Computed values

polar Pca2₁ phase of HfO2 with 6.25 cat.% C, fully relaxed Hf30C2O64 supercell, one special quasi-random structure by HSE06 (remark: not checked against measurements) -> B_H 198 GPa, Hill shear modulus, G_H 101 GPa